First-principles data

formula  space group  theory  average nearest-neighbor distance for carbon atoms [Å]  average nearest-neighbor distance for germanium atoms [Å]
Si₈Ge₃C₃Sn₂  Pm  r²SCAN  1.981  2.324